Formula & Space group & System & Method & Remark & Result \\
\hline
As on Ga's site near the interface of Al2O3 on As-terminated In0.5Ga0.5As(001) & - & 2.2 Å into the In0.5Ga0.5As from interface 2, the lower As-terminated (001) face of In0.5Ga0.5As against Al2O3, at a site bonded to 4 As & r²SCAN & one site in one model; includes a wider rearrangement of the stack; the same calculation in HSE06 missed its lab check & effective correlation energy U (charge +1) 0.12 eV \\
LiNbO3 & R3c & LiNbO3-type structure, in shear on (0001) along [1-100], other stresses relaxed & r²SCAN & - & distance between the Nb-O neighbours that the load stretches most (at 14% shear strain) 2.488 Å; distance between the Nb-O neighbours that the load stretches most (at 15% shear strain) 2.518 Å; distance between the Nb-O neighbours that the load stretches most (at 15.8% shear strain) 2.543 Å; distance between the Nb-O neighbours that the load stretches most (at 16.6% shear strain) 2.572 Å; distance between the Nb-O neighbours that the load stretches most (at 17.5% shear strain) 2.602 Å \\
dipolar dissociation (DD) channel e⁻ + CH$_{2}$CHO → [CH$_{2}$]⁻ + [HCO]⁺ + e⁻ (gas phase) & - & parent molecule: vinoxy radical & CCSD(T)//ωB97X-D3(BJ) & not checked against measurements & thermochemical threshold energy at 0 K 11.68 eV \\
an isolated pair of neutral Na and Xe atoms & - & lowest electronic state found & scalar-relativistic r2SCAN & the basis may hold a barely bound electron too tightly & highest occupied orbital energy (0.35 Å apart) -0.86 eV \\
surface of dried amorphous SiO$_{2}$, with exposed Si atoms under strain and 1.4 free OH per square nanometre & - & C atom (bonded to 2 H and 2 C; the higher in binding energy of 2 such) of intact adsorbed BuSH, coverage 0.69 per nm² & HSE06 ΔSCF on r2SCAN+rVV10 geometries & its lab check passed, but had no case like this; one small patch, and a learned potential made the glass; the surface is metastable, as it has a lower form & core-level C 1s binding energy (from the vacuum level of the adsorbate-free surface, calibrated to one measured line) 291.25 eV \\
perovskite BaTiO$_{3}$ with 1 Ga and 1 Nb both substituting for Ti per 8 formula units & - & lowest arrangement found, stress-free, space group Cm, pseudocubic axes a ≤ b ≤ c & r2SCAN+rVV10 & not checked against measurements & lattice constant a 4.001 Å; lattice constant b 4.001 Å; lattice constant c 4.028 Å; volume per formula unit 64.47 Å³; mean bond angle at the anions that join octahedra 174.5 degrees; largest deviation of a cell angle from 90° 0.1 degrees \\
tetragonal (P42/nmc) Hf0.5Zr0.5O2 with Y on 6.25% of the cation sites and compensating vacancies on 1.56% of the O sites & - & clamped to the polar phase's (111) plane at -3% biaxial strain, in its own lowest orientation, one quasi-random Hf15Zr15Y2O63 cell & DFT-LDA & the same calculation in r2SCAN+rVV10 missed its lab check; the tetragonal cell is distorted, and is tetragonal only on average & mean static permittivity (at fixed strain) 29.6; static permittivity normal to the film (at fixed strain, with its fourfold axis at about 55° to the film's normal) 31.8; lowest principal static permittivity (at fixed strain) 19.7; middle principal static permittivity (at fixed strain) 32.4; highest principal static permittivity (at fixed strain) 36.6 \\
Ir(111) with adsorbed Ir(CH$_{2}$CHCH)(CO)$_{3}$ & - & - & RPBE//rev-vdW-DF2 & the same calculation in rev-vdW-DF2 missed its lab check; some starts fell apart, so it may be short-lived & formation energy (against Ir(s), CH4(g), H2O(g) and H2(g)) 8.62 eV \\
a free-standing (010) film of 6 cation layers cut from monoclinic (P21/c) HfO2 & - & with 1 HF taken up on each face per 26 Å² cell & r2SCAN+rVV10 & not checked against measurements & effective coordination number in cation layer 1 (counted from the surface, mean of both faces) 6.2; effective coordination number in cation layer 2 (counted from the surface, mean of both faces) 6.7; effective coordination number in cation layer 3 (counted from the surface, mean of both faces) 6.8 \\
Co substituting for Al at the Σ3 (111)[1-10] symmetric tilt grain boundary in CsCl-type RuAl & - & substituting on the most open Al site, one solute atom per 0.62 nm² & r²SCAN & not checked against measurements & segregation energy from a substitutional site in bulk RuAl (negative if bound) 0.07 eV \\
O guest atom in an interstitial hole of the asymmetric 86° (8 $\bar{9}$ 1 5)/(4 $\bar{3}$ $\bar{1}$ $\bar{1}$5) grain boundary of A3 (hcp) Ru & - & site ranked 1 of 143 from the most stable by a learned potential, 0.97 solute atoms per nm² & PBEsol + Landauer transport & the same calculation in r2SCAN missed its lab check on pure metals' clean boundaries & specific resistance added to the clean boundary's 0.036 fΩ m²; specific resistance 0.852 fΩ m²; mean electron reflection probability (incident from the (8 -9 1 5) grain) 55.3 %; mean electron reflection probability (incident from the (4 -3 -1 -15) grain) 61.0 %; Landauer conductance per area 0.6829 ×10¹⁵ S/m² \\
gas-phase reaction W(NtBu)2F2 → W(NtBu)2F + F & - & - & CCSD(T)//PBE0-D3(BJ) & - & bond dissociation enthalpy at 298 K 562.9 kJ/mol \\
gas-phase dissociative electron attachment e⁻ + Mo(C2Me2)(CO)4 → Mo(C2Me2)(CO)3⁻ + CO & - & C2Me2: 2-butyne & ωB97M-V//ωB97X-D3(BJ) & not checked against measurements & thermochemical threshold energy at 0 K -0.08 eV \\
bilayer of MoSSe (S-Mo-Se from the bottom) on WSe2 sliding from AbA BaB to AbA CbC stacking & - & sites lettered from the bottom, anions in capitals, strained to a common lattice & optB86b-vdW & not checked against measurements; sensitive to the choice of valence shells & interlayer binding energy (in AbA BaB stacking) 25.34 meV/Å²; sliding barrier (out of AbA BaB stacking) 23.54 meV per unit cell; sliding barrier per area (out of AbA BaB stacking) 2.557 meV/Å²; sliding barrier (out of AbA CbC stacking) 6.22 meV per unit cell; peak interlayer shear stress (out of AbA BaB stacking) 566 MPa \\
zinc blende GaN with As on 8.33% of the anion sites & - & stress-free, Ga48N44As4 cell & HSE06 on r2SCAN+rVV10 geometries & not checked against measurements & highest filled level relative to the wurtzite phase's (aligned at the anions) 0.28 eV; lowest empty level relative to the wurtzite phase's (aligned at the anions) -0.31 eV \\
dissociation step *AlH$_{2}$(CH$_{3}$) → *AlH$_{2}$ + *CH$_{3}$ on the (110) facet of IrAl terminated by both Al and Ir & - & - & optB88-vdW//rev-vdW-DF2 & this method puts whole depositions too far uphill; a bond is so stretched that an adsorbate may be little more than its pieces & reaction energy (each species adsorbed separately) 0.67 eV \\